Simulation summary

| compound | method | remark | result |
|---|---|---|---|
| InSe(0001) (P-6m2) on a CaAgP(10-10) substrate | r²SCAN+rVV10 | - | work of separation 0.601 J/m²; shortest distance across 2.62 Å; interface dipole 0.432 eV |
| Imm2 Cu2GeTe3(010) on P31c Ge3N4(10-10) | r²SCAN+rVV10 | this method failed a lab check: work of separation | work of separation 1.41 J/m² |
| Al5C3N(0001) on a SnSe(010) (Cmcm) substrate | r²SCAN+rVV10 | - | work of separation 0.582 J/m²; shortest distance across 2.92 Å; interface dipole 0.0639 eV |
| ZrMo2(111) on an In4Te3(010) substrate, fit 2 | r²SCAN+rVV10 | this method failed a lab check: work of separation | work of separation 2.20 J/m² |
| Na(100) on a FeAl3Si2(001) substrate | r²SCAN+rVV10 | - | work of separation 1.63 J/m²; shortest distance across 3.05 Å; contact potential -2.01 eV |
| FeP2(101) on a Cu2ZnSnSe4(100) substrate | r²SCAN+rVV10 | - | work of separation 1.58 J/m²; shortest distance across 2.26 Å; interface dipole 0.323 eV |
| P-62m NaO(10-10) on P2/c InNbO4(110) | r²SCAN+rVV10 | - | work of separation 1.43 J/m²; shortest distance across 2.11 Å; interface dipole -0.443 eV |
| I4/mmm La2BiO2(101) on P63/mmc Zn(0001) | r²SCAN+rVV10 | - | work of separation 0.950 J/m²; shortest distance across 2.08 Å; contact potential -2.17 eV |
| I4/m Zr5Te4(100) on P42/mnm RuO2(100) | r²SCAN+rVV10 | - | work of separation 3.10 J/m²; shortest distance across 1.93 Å; contact potential -2.33 eV |
| Ag(111) on a TlInSe2(110) substrate | r²SCAN+rVV10 | this method failed a lab check: work of separation | work of separation 0.559 J/m² |
| P212121 BaGeO3(001) on Fm-3m CsF(100) | r²SCAN+rVV10 | - | work of separation 0.381 J/m²; shortest distance across 2.62 Å; interface dipole 1.06 eV |
| KTbS2(10-11) on a SnO2(100) substrate | r²SCAN+rVV10 | - | work of separation 0.763 J/m²; shortest distance across 2.32 Å; interface dipole -1.90 eV |